Calculated properties

Q: What does DFT (r2SCAN) give for an O atom (bonded to 1 In and 2 Zn at 1.88 to 2.01 Å) in low-density amorphous InGaZnO4 (4.75 g/cm³) (quenched structure 2, no defects) (remark: such values missed their lab check; a learned potential made the glass)?
A: The oxygen-17 quadrupolar coupling C_Q is 5.12 MHz and the asymmetry parameter of the nuclear quadrupole interaction is 0.47.